DFT results

[DFT-PBEsol] Ca3Tl4Al2 (C2/m): density of electronic states g(E) within roughly 0.2 eV on either side of the Fermi level = 0.428 states/eV per atom
[PET-OMat-S (machine-learned potential)] AlAu5P (P4/mmm): compression modulus = 114 GPa
[hybrid DFT (HSE06)] Au3Zr (Pmmn), -3% (010) biaxial strain: volume = 17.9 Å³/atom
[DFT (r2SCAN)] BCGa2Nb4 (P312): formation energy from the elements = -0.60 eV/atom
[DFT (r2SCAN)] AsCuNP (I212121): density of electronic states g(E) within roughly 0.2 eV on either side of the Fermi level = 0.041 states/eV per atom
[OFR2] GdGePt3 (P4mm): theoretical band gap Eg = 0.00 eV
[r²SCAN+SOC] La4MgZn2 (R-3m): formation energy from the elements = -0.16 eV/atom
[r²SCAN+rVV10] AgFeO4 (I-4), +1.6% (100) biaxial strain: density of electronic states g(E) within roughly 0.2 eV on either side of the Fermi level = 0.369 states/eV per atom, electron spin polarization in an energy window around EF = 64.56 %, largest atomic spin magnetic moment = 1.100 Bohr magnetons
[B3PW91] Ca2CoZnO2S2 (P3m1): largest atomic spin magnetic moment = 2.539 Bohr magnetons, 50th-percentile optical transition energy = 9.619 eV
[DFT (r2SCAN)] SSeTi (I212121), uniaxial [010] strain of +2%: directionally averaged hole effective mass (harmonic mean) = 1.024 m_e, strain-induced change in total energy = 0.323 meV atom⁻¹, tension-positive uniaxial stress = 0.296 GPa
[DFT (r2SCAN)] SnSi4Ge4C (Cm), +1.5% biaxial strain in the (100) plane: longest Ge bond length in the first coordination shell = 2.636 Å, lattice strain perpendicular to the (100) planes = -0.595 %
[DFT (LDA)] Mo3Nb2Ta (I4/mmm) (remark: doubtful: it includes the strain energy of another functional's geometry): formation energy from the elements = -0.13 eV/atom
[r²SCAN+rVV10] PtS6SnTa (P3m1): density of electronic states g(E) within roughly 0.2 eV on either side of the Fermi level = 0.222 states/eV per atom
[DFT (r2SCAN)] La3PbTe4 (Cmmm): formation energy from the elements = -1.44 eV/atom
[hybrid DFT (HSE06)] Mg2In3MnS8 (R-3m): largest atomic spin magnetic moment = 4.191 Bohr magnetons
[DFT-PBEsol] YCo2As2 (I4/mmm): density of electronic states g(E) within roughly 0.2 eV on either side of the Fermi level = 0.475 states/eV per atom, electron spin polarization in an energy window around EF = -10.54 %, largest atomic spin magnetic moment = 0.700 Bohr magnetons, MAE (positive for easy axis) = 0.080 meV atom⁻¹, uniaxial magnetocrystalline anisotropy constant Ku (positive for easy axis) = 0.841 MJ/m³, orbital moment of the most magnetic element = 0.044 Bohr magnetons
[r²SCANh] Ge2S2SnTe (P-3m1): theoretical band gap Eg = 0.34 eV
[DFT (r2SCAN)] Ir3MoTa4 (I4/mmm), in the Zr4MoIr3 lattice (remark: doubtful: a control may not isolate what it is meant to, or may not be quite as described): density of electronic states g(E) within roughly 0.2 eV on either side of the Fermi level = 1.097 states/eV per atom
[rVV10] SSe3Sn2 (C2/m), C2/m-type order, 46% pairs of dissimilar atoms: volume = 32.0 Å³/atom
[rev-vdW-DF2] Al3SSe2 (P3m1): volume = 23.9 Å³/atom
[DFT (r2SCAN)] Na2O4ScTi (P2/m), ε_biax = +2.4% in the (001) plane, all other strains zero: theoretical band gap Eg = 0.37 eV
[DFT (LDA)] FeMn2Ni (P2/m) (remark: doubtful): density of electronic states g(E) within roughly 0.2 eV on either side of the Fermi level = 1.288 states/eV per atom, Fermi-surface average of vF = 2.447 10⁵ m/s, electron spin polarization in an energy window around EF = 5.84 %, largest atomic spin magnetic moment = 1.165 Bohr magnetons
[hybrid DFT (HSE06)] Cs2S4ScY (P-3m1): formation energy from the elements = -1.94 eV/atom
[r²SCAN+D3(BJ)] BiOPS2 (P4/nmm): volume = 18.0 Å³/atom
[HSEsol] Bi3Ca7O2 (I4/mmm): theoretical band gap Eg = 0.00 eV
[WC] Ta2SnO6 (C2/m), -1.6% biaxial strain in the (001) plane: theoretical band gap Eg = 2.28 eV
[DFT (LDA)] Au2MnPt9 (P4/mmm): density of electronic states g(E) within roughly 0.4 eV on either side of the Fermi level = 1.015 states/eV per atom, electron spin polarization in an energy window around EF = 10.26 %, largest atomic spin magnetic moment = 3.443 Bohr magnetons
[TASK] BaAl2TiO6 (R-3): 50th-percentile optical transition energy = 10.79 eV
[SevenNet-l3i5 (machine-learned potential)] AlAu6 (R-3): softest optical mode frequency at q = 0 (negative if unstable) = -36.95 1/cm
[DFT-PBEsol] IrMnRhV (Pmmm), ε_biax = +4.5% in the (001) plane, all other strains zero (remark: doubtful): average distance from each atom to its closest neighbor = 2.677 Å, minimum distance from Mn to its nearest neighbors = 2.677 Å, longest Mn bond length in the first coordination shell = 2.731 Å
[LDA+U] C12H14MnN4O14 (P-1): magnetic moment per atom = 0.11 μB per atom
[DFT-PBEsol] C2Fe3 (Cmcm): volume = 8.3 Å³/atom